Calculated properties

Formula & Space group & Method & Remark & Top optical phonon [cm-1] \\
\hline
Ag$_{2}$S & Cmcm & LDA & without LO-TO splitting & 298 \\